Relaxed structures from a DFT study of CH2CHCCCHCHC adsorbed on Ir(100)

They can include metastable forms and reference structures, such as a clean host or a free molecule. Learned potentials proposed many of the starting structures, and made any amorphous part.

A slab (C7H5Ir80), relaxed in rev-vdW-DF2 with the first 48 atoms held:
92
Lattice="10.9144 0 0 0 10.9144 0 0 0 25" pbc="T T F"
Ir 0 0 6
Ir 2.729 0 6
Ir 5.457 0 6
Ir 8.186 0 6
Ir 0 2.729 6
Ir 2.729 2.729 6
Ir 5.457 2.729 6
Ir 8.186 2.729 6
Ir 0 5.457 6
Ir 2.729 5.457 6
Ir 5.457 5.457 6
Ir 8.186 5.457 6
Ir 0 8.186 6
Ir 2.729 8.186 6
Ir 5.457 8.186 6
Ir 8.186 8.186 6
Ir 1.364 1.364 7.929
Ir 4.093 1.364 7.929
Ir 6.822 1.364 7.929
Ir 9.55 1.364 7.929
Ir 1.364 4.093 7.929
Ir 4.093 4.093 7.929
Ir 6.822 4.093 7.929
Ir 9.55 4.093 7.929
Ir 1.364 6.822 7.929
Ir 4.093 6.822 7.929
Ir 6.822 6.822 7.929
Ir 9.55 6.822 7.929
Ir 1.364 9.55 7.929
Ir 4.093 9.55 7.929
Ir 6.822 9.55 7.929
Ir 9.55 9.55 7.929
Ir 0 0 9.859
Ir 2.729 0 9.859
Ir 5.457 0 9.859
Ir 8.186 0 9.859
Ir 0 2.729 9.859
Ir 2.729 2.729 9.859
Ir 5.457 2.729 9.859
Ir 8.186 2.729 9.859
Ir 0 5.457 9.859
Ir 2.729 5.457 9.859
Ir 5.457 5.457 9.859
Ir 8.186 5.457 9.859
Ir 0 8.186 9.859
Ir 2.729 8.186 9.859
Ir 5.457 8.186 9.859
Ir 8.186 8.186 9.859
Ir 6.831 1.343 11.806
Ir 1.379 1.39 11.823
Ir 4.115 1.362 11.838
Ir 9.55 1.368 11.806
Ir 1.358 4.115 11.826
Ir 4.091 4.1 11.822
Ir 6.817 4.09 11.814
Ir 9.535 4.099 11.815
Ir 1.36 6.821 11.814
Ir 4.093 6.826 11.816
Ir 6.809 6.812 11.816
Ir 9.537 6.822 11.806
Ir 1.354 9.561 11.798
Ir 4.086 9.557 11.82
Ir 6.821 9.551 11.807
Ir 9.549 9.552 11.803
Ir 2.695 0.009 13.627
Ir 10.905 0.01 13.631
Ir 8.192 2.716 13.632
Ir 10.902 2.732 13.637
Ir 8.154 5.457 13.645
Ir 10.855 5.467 13.635
Ir 8.213 8.188 13.627
Ir 10.909 8.196 13.629
Ir 8.203 10.911 13.637
Ir 2.712 2.738 13.697
Ir 5.506 2.665 13.724
Ir 2.657 8.236 13.701
Ir 5.573 8.192 13.68
Ir 5.437 10.873 13.711
Ir 2.568 5.504 13.756
Ir 5.422 5.447 13.897
C 4.652 3.868 14.928
C 4.029 7.803 15.14
C 4.04 6.34 15.171
C 3.487 4.055 15.726
C 5.014 8.666 15.735
C 4.949 10.15 15.71
C 3.137 5.457 15.867
H 3.946 10.544 15.948
H 3.079 3.286 16.389
H 5.731 8.208 16.428
H 5.711 10.609 16.354
H 2.393 5.811 16.583

A slab (C7H5Ir80), relaxed in rev-vdW-DF2 with the first 48 atoms held:
92
Lattice="10.9144 0 0 0 10.9144 0 0 0 25" pbc="T T F"
Ir 0 0 6
Ir 2.729 0 6
Ir 5.457 0 6
Ir 8.186 0 6
Ir 0 2.729 6
Ir 2.729 2.729 6
Ir 5.457 2.729 6
Ir 8.186 2.729 6
Ir 0 5.457 6
Ir 2.729 5.457 6
Ir 5.457 5.457 6
Ir 8.186 5.457 6
Ir 0 8.186 6
Ir 2.729 8.186 6
Ir 5.457 8.186 6
Ir 8.186 8.186 6
Ir 1.364 1.364 7.929
Ir 4.093 1.364 7.929
Ir 6.822 1.364 7.929
Ir 9.55 1.364 7.929
Ir 1.364 4.093 7.929
Ir 4.093 4.093 7.929
Ir 6.822 4.093 7.929
Ir 9.55 4.093 7.929
Ir 1.364 6.822 7.929
Ir 4.093 6.822 7.929
Ir 6.822 6.822 7.929
Ir 9.55 6.822 7.929
Ir 1.364 9.55 7.929
Ir 4.093 9.55 7.929
Ir 6.822 9.55 7.929
Ir 9.55 9.55 7.929
Ir 0 0 9.859
Ir 2.729 0 9.859
Ir 5.457 0 9.859
Ir 8.186 0 9.859
Ir 0 2.729 9.859
Ir 2.729 2.729 9.859
Ir 5.457 2.729 9.859
Ir 8.186 2.729 9.859
Ir 0 5.457 9.859
Ir 2.729 5.457 9.859
Ir 5.457 5.457 9.859
Ir 8.186 5.457 9.859
Ir 0 8.186 9.859
Ir 2.729 8.186 9.859
Ir 5.457 8.186 9.859
Ir 8.186 8.186 9.859
Ir 1.364 1.368 11.808
Ir 4.097 1.371 11.815
Ir 6.824 1.365 11.831
Ir 9.545 1.358 11.813
Ir 1.358 4.084 11.803
Ir 4.099 4.085 11.8
Ir 6.835 4.093 11.827
Ir 9.553 4.087 11.801
Ir 1.35 6.81 11.82
Ir 4.074 6.819 11.796
Ir 6.811 6.82 11.822
Ir 9.561 6.834 11.835
Ir 6.836 9.547 11.834
Ir 9.563 9.545 11.834
Ir 1.354 9.555 11.81
Ir 4.097 9.56 11.807
Ir 0.003 0.013 13.645
Ir 2.726 0.033 13.626
Ir 5.455 0.003 13.639
Ir 2.726 2.741 13.631
Ir 5.456 2.734 13.639
Ir 8.195 2.736 13.641
Ir 10.911 2.72 13.634
Ir 10.902 5.416 13.629
Ir 8.192 10.907 13.644
Ir 2.713 5.412 13.7
Ir 5.399 5.458 13.69
Ir 0.048 8.159 13.726
Ir 5.405 8.182 13.687
Ir 2.715 8.293 13.678
Ir 8.175 5.441 13.755
Ir 8.167 8.196 13.764
C 7.581 6.811 15.016
C 3.221 6.783 15.137
C 4.695 6.793 15.185
C 0.834 7.641 15.712
C 2.32 7.736 15.74
H 0.461 6.624 15.924
C 6.896 6.81 16.278
C 5.526 6.806 16.376
H 0.361 8.381 16.373
H 2.754 8.478 16.422
H 7.515 6.813 17.181
H 5.053 6.802 17.364

A slab (C7H5Ir80), relaxed in rev-vdW-DF2 with the first 48 atoms held:
92
Lattice="10.9144 0 0 0 10.9144 0 0 0 25" pbc="T T F"
Ir 0 0 6
Ir 2.729 0 6
Ir 5.457 0 6
Ir 8.186 0 6
Ir 0 2.729 6
Ir 2.729 2.729 6
Ir 5.457 2.729 6
Ir 8.186 2.729 6
Ir 0 5.457 6
Ir 2.729 5.457 6
Ir 5.457 5.457 6
Ir 8.186 5.457 6
Ir 0 8.186 6
Ir 2.729 8.186 6
Ir 5.457 8.186 6
Ir 8.186 8.186 6
Ir 1.364 1.364 7.929
Ir 4.093 1.364 7.929
Ir 6.822 1.364 7.929
Ir 9.55 1.364 7.929
Ir 1.364 4.093 7.929
Ir 4.093 4.093 7.929
Ir 6.822 4.093 7.929
Ir 9.55 4.093 7.929
Ir 1.364 6.822 7.929
Ir 4.093 6.822 7.929
Ir 6.822 6.822 7.929
Ir 9.55 6.822 7.929
Ir 1.364 9.55 7.929
Ir 4.093 9.55 7.929
Ir 6.822 9.55 7.929
Ir 9.55 9.55 7.929
Ir 0 0 9.859
Ir 2.729 0 9.859
Ir 5.457 0 9.859
Ir 8.186 0 9.859
Ir 0 2.729 9.859
Ir 2.729 2.729 9.859
Ir 5.457 2.729 9.859
Ir 8.186 2.729 9.859
Ir 0 5.457 9.859
Ir 2.729 5.457 9.859
Ir 5.457 5.457 9.859
Ir 8.186 5.457 9.859
Ir 0 8.186 9.859
Ir 2.729 8.186 9.859
Ir 5.457 8.186 9.859
Ir 8.186 8.186 9.859
Ir 4.096 1.345 11.796
Ir 1.355 1.369 11.807
Ir 6.83 1.371 11.8
Ir 9.544 1.369 11.815
Ir 1.367 4.108 11.834
Ir 4.094 4.083 11.822
Ir 6.821 4.106 11.827
Ir 9.549 4.096 11.831
Ir 1.37 6.834 11.834
Ir 4.08 6.832 11.835
Ir 6.827 6.825 11.801
Ir 9.557 6.817 11.813
Ir 1.36 9.54 11.81
Ir 4.104 9.536 11.82
Ir 6.831 9.544 11.804
Ir 9.546 9.55 11.808
Ir 8.181 2.728 13.639
Ir 10.912 2.727 13.64
Ir 0.007 5.464 13.644
Ir 8.179 5.466 13.641
Ir 5.498 8.173 13.63
Ir 8.195 8.183 13.634
Ir 10.901 8.188 13.645
Ir 8.173 10.912 13.631
Ir 10.882 10.912 13.626
Ir 2.733 2.676 13.687
Ir 5.456 2.671 13.689
Ir 2.755 8.234 13.726
Ir 2.622 10.901 13.678
Ir 5.502 10.899 13.7
Ir 2.718 5.439 13.764
Ir 5.474 5.446 13.755
C 4.103 4.853 15.016
C 4.132 0.495 15.137
C 4.122 1.968 15.185
C 3.277 9.021 15.712
C 3.18 10.507 15.739
H 4.297 8.651 15.92
C 4.106 4.168 16.278
H 2.437 0.026 16.422
C 4.11 2.798 16.376
H 2.543 8.545 16.376
H 4.104 4.788 17.181
H 4.116 2.326 17.364

A slab (C7H5Ir80), relaxed in rev-vdW-DF2 with the first 48 atoms held:
92
Lattice="10.9144 0 0 0 10.9144 0 0 0 25" pbc="T T F"
Ir 0 0 6
Ir 2.729 0 6
Ir 5.457 0 6
Ir 8.186 0 6
Ir 0 2.729 6
Ir 2.729 2.729 6
Ir 5.457 2.729 6
Ir 8.186 2.729 6
Ir 0 5.457 6
Ir 2.729 5.457 6
Ir 5.457 5.457 6
Ir 8.186 5.457 6
Ir 0 8.186 6
Ir 2.729 8.186 6
Ir 5.457 8.186 6
Ir 8.186 8.186 6
Ir 1.364 1.364 7.929
Ir 4.093 1.364 7.929
Ir 6.822 1.364 7.929
Ir 9.55 1.364 7.929
Ir 1.364 4.093 7.929
Ir 4.093 4.093 7.929
Ir 6.822 4.093 7.929
Ir 9.55 4.093 7.929
Ir 1.364 6.822 7.929
Ir 4.093 6.822 7.929
Ir 6.822 6.822 7.929
Ir 9.55 6.822 7.929
Ir 1.364 9.55 7.929
Ir 4.093 9.55 7.929
Ir 6.822 9.55 7.929
Ir 9.55 9.55 7.929
Ir 0 0 9.859
Ir 2.729 0 9.859
Ir 5.457 0 9.859
Ir 8.186 0 9.859
Ir 0 2.729 9.859
Ir 2.729 2.729 9.859
Ir 5.457 2.729 9.859
Ir 8.186 2.729 9.859
Ir 0 5.457 9.859
Ir 2.729 5.457 9.859
Ir 5.457 5.457 9.859
Ir 8.186 5.457 9.859
Ir 0 8.186 9.859
Ir 2.729 8.186 9.859
Ir 5.457 8.186 9.859
Ir 8.186 8.186 9.859
Ir 1.363 1.366 11.81
Ir 4.087 1.37 11.827
Ir 6.819 1.364 11.816
Ir 9.545 1.357 11.805
Ir 1.386 4.111 11.786
Ir 4.102 4.092 11.832
Ir 6.823 4.089 11.818
Ir 9.551 4.079 11.799
Ir 1.361 6.84 11.827
Ir 4.092 6.812 11.831
Ir 6.827 6.822 11.821
Ir 9.555 6.822 11.813
Ir 4.088 9.547 11.832
Ir 1.362 9.559 11.816
Ir 6.819 9.552 11.813
Ir 9.55 9.558 11.805
Ir 2.725 0.009 13.638
Ir 5.464 0.006 13.642
Ir 10.907 0.006 13.635
Ir 5.467 2.711 13.645
Ir 8.193 2.721 13.633
Ir 8.208 5.452 13.62
Ir 8.196 8.194 13.634
Ir 10.891 8.202 13.635
Ir 8.184 10.912 13.635
Ir 0.015 2.737 13.677
Ir 2.717 2.729 13.689
Ir 5.508 5.445 13.681
Ir 10.879 5.448 13.666
Ir 2.732 8.241 13.728
Ir 5.468 8.171 13.69
Ir 2.687 5.411 13.829
C 1.291 4.026 14.762
C 3.368 7.185 15.323
C 4.823 7.346 15.594
C 5.538 6.042 15.735
C 2.564 6.128 15.69
H 6.565 6.145 16.106
C 1.138 4.341 16.161
H 4.987 5.259 16.278
H 5.052 8.154 16.308
C 1.818 5.452 16.65
H 0.484 3.732 16.792
H 1.723 5.811 17.677
